Simulation summary

Crystal & System & Functional & Remark & Result \\
\hline
polar orthorhombic HfO2 (space group 29) with cation-site Gd at 12.5% and compensating O vacancies on 3.12% of the O sublattice & (001) film, in-plane biaxial strain +2%, a single quasi-random Hf28Gd4O62 configuration, best (lowest) unconstrained path found for reversing P in 32 f.u. & r2SCAN+rVV10 & not checked against measurements & polarization reversal barrier 36.7 meV per formula unit \\
Si-substituted wurtzite Al0.75Sc0.25N (cation-site fraction 6.25%) with compensating cation vacancies (cation-site fraction 2.08%) & (0001) film, in-plane biaxial strain -1%, a single quasi-random Al32Sc12Si3N48 configuration, best (lowest) unconstrained path found for reversing P in 48 f.u. & r2SCAN+rVV10 & not checked against measurements & polarization reversal barrier 72.0 meV per formula unit \\
polar orthorhombic Hf0.5Zr0.5O2 (space group Pca2_1) with 3.12% of the cations replaced by Ga and 3.12% by P & fully relaxed, one Hf15Zr15GaPO64 SQS, uniform switching through the tetragonal P4_2/nmc structure & LDA & not checked against measurements; the tetragonal structure is distorted & polarization reversal barrier 29.8 meV per formula unit; total energy change on polarization reversal with the dopant configuration frozen -3.2 meV per formula unit; Ps along c (ΔP/2) 48.6 μC/cm² \\
polar o-phase ZrO2 (Pca21, No. 29) with S at an anion-site fraction of 6.25% & mechanically free Zr32O60S4 cell, single-domain switching by way of Pbcm, oxygen traversing the cation layers & HSE06 on r2SCAN+rVV10 geometries & not checked against measurements & polarization reversal barrier 83.5 meV per formula unit \\
Zr-substituted wurtzite AlN (cation-site fraction 6.25%) with compensating cation vacancies (cation-site fraction 2.08%) & (0001) film, in-plane biaxial strain +1%, a single quasi-random Al44Zr3N48 configuration, best (lowest) unconstrained path found for reversing P in 48 f.u. & r²SCAN & not checked against measurements & polarization reversal barrier 73.1 meV per formula unit \\
Na/Ga co-substituted wurtzite ZnO with cation-site fractions of 16.7% Na and 16.7% Ga & zero pressure, single Zn32Na8Ga8O48 SQS realization, uniform (no nucleation or domain walls) switching through the layered hexagonal structure & LDA & not checked against measurements & polarization reversal barrier 68.0 meV per formula unit; total energy change on polarization reversal with the dopant configuration frozen -4.2 meV per formula unit; Ps along c (ΔP/2) 84.7 μC/cm² \\
Ca/Hf co-substituted wurtzite AlN with cation-site fractions of 16.7% Ca and 16.7% Hf & ε = 0% (biaxial), (0001) film, Al32Ca8Hf8N48 SQS supercell, collective wurtzite-to-wurtzite inversion via the layered-hexagonal geometry & LDA & not checked against measurements & polarization reversal barrier 271.3 meV per formula unit; total energy change on polarization reversal with the dopant configuration frozen -16.2 meV per formula unit; Ps along c (ΔP/2) 112.3 μC/cm² \\
polar orthorhombic (Pca21) Hf0.5Zr0.5O2 with Sn on 6.25% of the cation sites & biaxially strained (0%) (111) film, single Hf15Zr15Sn2O64 SQS, coherent polarization reversal through the tetragonal structure & HSE06 on r2SCAN+rVV10 geometries & not checked against measurements & polarization reversal barrier 53.8 meV per formula unit \\
polar orthorhombic ZrO2 (space group Pca2_1) with 3.12% of the cations replaced by Mg and 6.25% by Nb & fully relaxed at zero stress, one Zr29Nb2MgO64 special quasirandom structure, uniform switching path that exchanges the polar and spacer layers & PBEsol & not checked against measurements; another path to the same state is lower & polarization reversal barrier 91.3 meV per formula unit \\
Be/Ti co-substituted wurtzite GaN with cation-site fractions of 12.5% Be and 12.5% Ti & zero pressure, single Ga36Be6Ti6N48 SQS realization, uniform (no nucleation or domain walls) switching through the layered hexagonal structure & r2SCAN+rVV10 & not checked against measurements & polarization reversal barrier 338.3 meV per formula unit; total energy change on polarization reversal with the dopant configuration frozen 1.1 meV per formula unit; Ps along c (ΔP/2) 134.0 μC/cm² \\
polar orthorhombic Hf0.5Zr0.5O2 (space group 29) with cation-site Be at 3.12% and compensating O vacancies on 1.56% of the O sublattice & (001)-oriented film at 0% epitaxial strain, biaxial, one Zr16Hf15BeO63 special quasirandom structure, uniform switching through the Pbcm phase, oxygen ions passing through the cation planes & r²SCAN & not checked against measurements & polarization reversal barrier 158.0 meV per formula unit; total energy change on polarization reversal with the dopant configuration frozen 0.9 meV per formula unit; Ps along c (ΔP/2) 72.4 μC/cm² \\
Mg/Zr co-substituted wurtzite AlN with cation-site fractions of 16.7% Mg and 16.7% Zr & ε = -2% (biaxial), (0001) film, Al32Mg8Zr8N48 SQS supercell, collective wurtzite-to-wurtzite inversion via the layered-hexagonal geometry & LDA & not checked against measurements & polarization reversal barrier 362.2 meV per formula unit; total energy change on polarization reversal with the dopant configuration frozen -5.8 meV per formula unit; Ps along c (ΔP/2) 127.5 μC/cm² \\
polar orthorhombic Hf0.5Zr0.5O2 (space group Pca2_1) with 3.12% of the cations replaced by Sc and 3.12% by P & zero pressure, single Hf15Zr15ScPO64 SQS realization, uniform (no nucleation or domain walls) switching via Pbcm with through-plane O displacement past the cations & r²SCAN & not checked against measurements & polarization reversal barrier 164.8 meV per formula unit; total energy change on polarization reversal with the dopant configuration frozen 2.4 meV per formula unit; Ps along c (ΔP/2) 75.5 μC/cm² \\
polar orthorhombic HfO2 (space group 29) with cation-site Eu at 12.5% and compensating O vacancies on 3.12% of the O sublattice & fully relaxed at zero stress, one Hf28Eu4O62 special quasirandom structure, uniform switching path that exchanges the polar and spacer layers & HSE06 on r2SCAN+rVV10 geometries & not checked against measurements & polarization reversal barrier 47.0 meV per formula unit \\
wurtzite ZnO with Se on 4.17% of the anion sites & stress-free, Zn48O46Se2 cell, lowest unconstrained path found for polarization reversal in 48 formula units & PBEsol & not checked against measurements & polarization reversal barrier 56.2 meV per formula unit \\
polar o-phase (Pca21) Hf0.5Zr0.5O2 containing uncompensated O vacancies at a site concentration of 1.56% & biaxially strained (+2%) (111) film, single Hf16Zr16O63 SQS, coherent polarization reversal through the tetragonal structure & LDA & not checked against measurements & polarization reversal barrier 44.0 meV per formula unit; total energy change on polarization reversal with the dopant configuration frozen -4.0 meV per formula unit; Ps along c (ΔP/2) 52.7 μC/cm² \\
Zn/Hf co-substituted wurtzite AlN with cation-site fractions of 16.7% Zn and 16.7% Hf & (0001) film, in-plane biaxial strain +3%, a single quasi-random Al32Zn8Hf8N48 configuration, best (lowest) unconstrained path found for reversing P in 48 f.u. & PBEsol & not checked against measurements & polarization reversal barrier 54.6 meV per formula unit \\
polar o-phase (Pca21) HfO2 containing uncompensated O vacancies at a site concentration of 3.12% & (111) film, +2% biaxial strain, Hf32O62 supercell, uniform polarization reversal via the tetragonal phase & PBEsol & not checked against measurements; the tetragonal structure is distorted & polarization reversal barrier 62.9 meV per formula unit; total energy change on polarization reversal with the dopant configuration frozen 2.0 meV per formula unit; Ps along c (ΔP/2) 50.6 μC/cm² \\
Ga-substituted wurtzite ZnO (cation-site fraction 12.5%) with compensating cation vacancies (cation-site fraction 6.25%) & zero pressure, single Zn39Ga6O48 SQS realization, lowest switching path found with all atoms free to move independently, 48 f.u. & HSE06 on r2SCAN+rVV10 geometries & not checked against measurements & polarization reversal barrier 45.0 meV per formula unit \\
Ga-substituted wurtzite ZnO (cation-site fraction 4.17%) with compensating cation vacancies (cation-site fraction 2.08%) & zero pressure, single Zn45Ga2O48 SQS realization, uniform (no nucleation or domain walls) switching through the layered hexagonal structure & LDA & not checked against measurements & polarization reversal barrier 106.8 meV per formula unit; total energy change on polarization reversal with the dopant configuration frozen 0.4 meV per formula unit \\
polar orthorhombic HfO2 (space group Pca2_1) with 3.12% of the cations replaced by Sr and 3.12% by Mo & fully relaxed at zero stress, one Hf30SrMoO64 special quasirandom structure, uniform switching path that exchanges the polar and spacer layers & PBEsol & not checked against measurements; another path to the same state is lower & polarization reversal barrier 67.8 meV per formula unit \\
Li/Si co-substituted wurtzite AlN with cation-site fractions of 2.08% Li and 4.17% Si & zero pressure, single Al45Si2LiN48 SQS realization, lowest switching path found with all atoms free to move independently, 48 f.u. & LDA & not checked against measurements & polarization reversal barrier 88.9 meV per formula unit \\
Hf0.5Zr0.5O2 (polar orthorhombic, No. 29) doped with Y on 6.25% of cation sites and H on 3.12% of anion sites & zero pressure, single Hf15Zr15Y2O62H2 SQS realization, lowest switching path found with all atoms free to move independently, 32 f.u. & r²SCAN & not checked against measurements & polarization reversal barrier 50.4 meV per formula unit \\
polar orthorhombic Hf0.25Zr0.75O2 (space group 29) with cation-site Sr at 3.12% and compensating O vacancies on 1.56% of the O sublattice & zero pressure, single Zr24Hf7SrO63 SQS realization, lowest switching path found with all atoms free to move independently, 32 f.u. & PBEsol & not checked against measurements & polarization reversal barrier 32.2 meV per formula unit \\
Be/Zr co-substituted wurtzite GaN with cation-site fractions of 25% Be and 25% Zr & zero pressure, single Ga24Be12Zr12N48 SQS realization, uniform (no nucleation or domain walls) switching through the layered hexagonal structure & LDA & not checked against measurements & polarization reversal barrier 209.5 meV per formula unit; total energy change on polarization reversal with the dopant configuration frozen 17.2 meV per formula unit; Ps along c (ΔP/2) 107.6 μC/cm² \\
Zn/Si co-substituted wurtzite AlN with cation-site fractions of 16.7% Zn and 16.7% Si & (0001) film, in-plane biaxial strain -1%, a single quasi-random Al32Zn8Si8N48 configuration, best (lowest) unconstrained path found for reversing P in 48 f.u. & LDA & not checked against measurements & polarization reversal barrier 96.3 meV per formula unit \\
Mg/Ge co-substituted wurtzite GaN with cation-site fractions of 8.33% Mg and 8.33% Ge & zero pressure, single Ga40Mg4Ge4N48 SQS realization, lowest switching path found with all atoms free to move independently, 48 f.u. & r²SCAN & not checked against measurements & polarization reversal barrier 105.3 meV per formula unit \\
wurtzite-structure GaN with 33.3% of its cation sites occupied by Gd & ε = -1% (biaxial), (0001) film, Ga32Gd16N48 SQS supercell, collective wurtzite-to-wurtzite inversion via the layered-hexagonal geometry & HSE06 on r2SCAN+rVV10 geometries & not checked against measurements & polarization reversal barrier 381.9 meV per formula unit \\
Sr/Ge co-substituted wurtzite GaN with cation-site fractions of 16.7% Sr and 16.7% Ge & zero pressure, single Ga32Sr8Ge8N48 SQS realization, lowest switching path found with all atoms free to move independently, 48 f.u. & LDA & not checked against measurements & polarization reversal barrier 73.3 meV per formula unit \\
polar orthorhombic Hf0.5Zr0.5O2 (space group 29) with cation-site Sc at 12.5% and compensating O vacancies on 3.12% of the O sublattice & (111)-oriented film at +2% epitaxial strain, biaxial, one Hf14Zr14Sc4O62 special quasirandom structure, uniform switching through the Pbcm phase, oxygen ions passing through the cation planes & HSE06 on r2SCAN+rVV10 geometries & not checked against measurements; the polar phase is strongly distorted & polarization reversal barrier 162.1 meV per formula unit \\
Hf0.5Zr0.5O2 (polar orthorhombic, No. 29) doped with Sc on 3.12% of cation sites and H on 1.56% of anion sites & zero pressure, single Zr16Hf15ScO63H SQS realization, lowest switching path found with all atoms free to move independently, 32 f.u. & PBEsol & not checked against measurements & polarization reversal barrier 53.7 meV per formula unit \\
polar orthorhombic HfO2 (space group 29) with cation-site La at 6.25% and compensating O vacancies on 1.56% of the O sublattice & (111)-oriented film at +2% epitaxial strain, biaxial, one Hf30La2O63 special quasirandom structure, uniform switching through the Pbcm phase, oxygen ions passing through the cation planes & HSE06 on r2SCAN+rVV10 geometries & not checked against measurements & polarization reversal barrier 186.2 meV per formula unit \\